DFT results

At the r2SCAN level, Ca₂YScS₄ (P2/m, #10) shows a reflectivity (450 nm) of 6 %, a reflectivity (550 nm) of 12 %, a reflectivity (633 nm) of 37 % and a reflectivity (650 nm) of 42 %. At the r2SCAN level, IrSbS (Pca2₁, #29) shows a m*h,b of 0.64 m_0, a mh* (∥ a) of 0.68 m_0 and a m*h,∥c of 0.88 m_0.